Within DFT (r2SCAN), interstitial F in amorphous In-Zn-O with an In/Zn atomic ratio of 2/1 (charge state -1, fluoride ion, bond lengths F–Zn 2.16 Å, F–In 2.25 and 2.35 Å) (remark: a learned potential made the glass) is found to have a wavenumber of the highest harmonic normal mode of the defect in a frozen host of 306 1/cm and a net atomic charge of that F from Bader analysis of -0.80 e.
interstitial Cl in amorphous Ga-Zn-O with an Ga/Zn atomic ratio of 1/2 (charge -1, as a chloride ion, with Cl bonded to Zn at 2.31 Å, Zn at 2.33 Å) was studied in DFT (r2SCAN) (remark: a learned potential made the glass), where its wavenumber of the highest harmonic normal mode of the defect in a frozen host equals 268 1/cm and its net atomic charge of that Cl from Bader analysis equals -0.64 e.